Calculated properties

ZrTiIr4Cu2 (space group P4/mmm, No. 123) (at 2 GPa) was studied in SOGGA, where its average DOS within approximately ±0.4 eV of the Fermi level equals 0.728 states/eV per atom. Within DFT (PBEsol), Au8In2Bi (space group P-1, No. 2) ((100)-plane biaxial strain: -1.6%) is found to have an average DOS within approximately ±0.4 eV of the Fermi level of 0.317 states/eV per atom, a ΔE vs. the undeformed cell of 3.059 meV/atom and a ⟨σ∥⟩ (tension positive) of -1.457 GPa. Co3PdTe8 (space group C2/m) (+0.8% uniaxial strain along [010]) was studied in WC, where its average DOS within approximately ±0.4 eV of the Fermi level equals 0.601 states/eV per atom. PuRuB4 (space group Cmmm, No. 65) ([010] axis strained uniaxially by +2%) was studied in DFT (PBEsol) (remark: not the ground state), where its average DOS within approximately ±0.4 eV of the Fermi level equals 0.870 states/eV per atom, its spin polarization near EF equals 69.19 %, its highest spin magnetic moment among all atomic sites equals 4.147 μ_B, its ΔE vs. the undeformed cell equals 5.796 meV/atom and its uniaxial tensile stress (negative in compression) equals 9.098 GPa. Within WC, In3AsS3 (space group P21/m, No. 11) is found to have an average DOS within approximately ±0.4 eV of the Fermi level of 0.179 states/eV per atom. Within MVS, BaMn2PSb (space group I4mm, No. 107) ((001)-layered antiferromagnetic order) is found to have an average DOS within approximately ±0.4 eV of the Fermi level of 0.643 states/eV per atom and a highest spin magnetic moment among all atomic sites of 3.319 μ_B. Within DFT (PBEsol), TiFe6Ge4Si2 (space group P6/mmm, No. 191) (remark: doubtful) is found to have an average DOS within approximately ±0.4 eV of the Fermi level of 0.941 states/eV per atom and a highest spin magnetic moment among all atomic sites of 1.405 μ_B. Within HSE06 hybrid DFT, Fe3Pt2PdNi6 (space group Pmm2) (at 10 GPa) is found to have an average DOS within approximately ±0.4 eV of the Fermi level of 0.247 states/eV per atom, a spin polarization near EF of -21.72 % and a highest spin magnetic moment among all atomic sites of 3.609 μ_B. Within r²SCAN+rVV10+SOC, zirconium dodecaboride (space group Fm-3m, No. 225) is found to have an average DOS within approximately ±0.4 eV of the Fermi level of 0.096 states/eV per atom. Within r2SCAN meta-GGA, CaLa5S8 (space group I-4) is found to have an average DOS within approximately ±0.4 eV of the Fermi level of 0.544 states/eV per atom, a Hill shear modulus of 34.51 GPa, a VRH Young's modulus of 89.29 GPa, a C11 of 129.7 GPa, a C12 of 37.33 GPa and a C13 of 47.14 GPa. Within rev-vdW-DF2, zirconium diiodide (space group R-3, No. 148) is found to have an average DOS within approximately ±0.4 eV of the Fermi level of 0.670 states/eV per atom and an energy relative to the R3m phase of 80.43 meV/atom. Ca4Ni4Si3Ge (space group R3, No. 146) ((0001)-plane biaxial strain: +1.5%) was studied in DFT (PBEsol), where its average DOS within approximately ±0.4 eV of the Fermi level equals 0.395 states/eV per atom, its ΔE vs. the undeformed cell equals 3.526 meV/atom and its ⟨σ∥⟩ (tension positive) equals 1.913 GPa. Sc3PSe2 (space group C2/c, No. 15) was studied in DFT (PBEsol), where its average DOS within approximately ±0.4 eV of the Fermi level equals 0.435 states/eV per atom. InGa6N4As3 (space group R3m) (+1% biaxial strain in the (0001) plane, other dimensions held) was studied in DFT (PBEsol), where its average DOS within approximately ±0.4 eV of the Fermi level equals 0.119 states/eV per atom, its ΔE vs. the undeformed cell equals 2.300 meV/atom and its ⟨σ∥⟩ (tension positive) equals 2.166 GPa. Within r2SCAN meta-GGA, Fe3Mn2Pt4Ag3 (space group P2/m) is found to have an average DOS within approximately ±0.4 eV of the Fermi level of 0.602 states/eV per atom, a spin polarization near EF of -28.77 % and a highest spin magnetic moment among all atomic sites of 4.029 μ_B. Within optB88-vdW, Ta5Nb5Mn2 (space group Pmm2, No. 25) (Pmm2 ordering, 52% unlike pairs) is found to have an average DOS within approximately ±0.4 eV of the Fermi level of 1.024 states/eV per atom. PuGe3 (space group Pm-3m, No. 221) was studied in r2SCAN meta-GGA (remark: not the ground state), where its average DOS within approximately ±0.4 eV of the Fermi level equals 0.702 states/eV per atom and its highest spin magnetic moment among all atomic sites equals 4.997 μ_B. Within r2SCAN meta-GGA, CoPtNi6Si8 (space group Pm) (-3% biaxial strain in the (001) plane, other dimensions held) is found to have an average DOS within approximately ±0.4 eV of the Fermi level of 0.248 states/eV per atom, a ΔE vs. the undeformed cell of 31.07 meV/atom and a ⟨σ∥⟩ (tension positive) of -14.14 GPa. pentaniobium trisilicide (space group I4/mcm, No. 140) was studied in HISS, where its average DOS within approximately ±0.4 eV of the Fermi level equals 0.312 states/eV per atom. Within SCAN+rVV10, Co2AlSn (space group I4/mmm, No. 139) is found to have an average DOS within approximately ±0.4 eV of the Fermi level of 0.300 states/eV per atom, a spin polarization near EF of 15.82 % and a highest spin magnetic moment among all atomic sites of 0.859 μ_B. CaCo3CuB (space group P6/mmm) (+1.5% biaxial strain in the (0001) plane) was studied in DFT-LDA, where its average DOS within approximately ±0.4 eV of the Fermi level equals 1.148 states/eV per atom, its spin polarization near EF equals -56.76 % and its highest spin magnetic moment among all atomic sites equals 0.814 μ_B. Within r²SCAN+D3(BJ), Zr4S5Se2Te (space group P3m1) (at 8 GPa) (remark: doubtful: the average over energy may be far from the value at the Fermi level itself, and can even change the other way) is found to have an average DOS within approximately ±0.4 eV of the Fermi level of 0.363 states/eV per atom. Within r²SCAN+SOC, Ce2Ag2O2TeS (space group Imma, No. 74) is found to have an average DOS within approximately ±0.4 eV of the Fermi level of 0.830 states/eV per atom, a highest spin magnetic moment among all atomic sites of 0.897 μ_B and a maximum on-site orbital magnetic moment (absolute value) of 0.130 μ_B. Cu12Sn3Sb (space group Fmm2, No. 42) (constrained to the Ag12Sn3Sb lattice) was studied in DFT (PBEsol), where its average DOS within approximately ±0.4 eV of the Fermi level equals 0.314 states/eV per atom.